formula & symmetry & functional & result \\
\hline
InRuZr6 & R-3 & r2SCAN & elastic constant (C11) 162 GPa; elastic constant (C12) 55.8 GPa; elastic constant (C13) 65.6 GPa; elastic constant (C33) 178 GPa; elastic constant (C44) 46.8 GPa; elastic constant (C14) 8.2 GPa \\
TaCsI6 & C2/c & r2SCAN+rVV10 & distance to the next valence band 0.00 eV \\
Al2Ba3As4 & C2/c & r2SCAN+rVV10 & hole mass (at 10° from the normal to the ab plane) 0.20 m_e; hole mass (along b) 1.3 m_e; hole mass (at 10° from a) 2.4 m_e \\
Pu2RbBr5 & I4/mcm & r2SCAN+U & site moments (Pu) 5.57 μB \\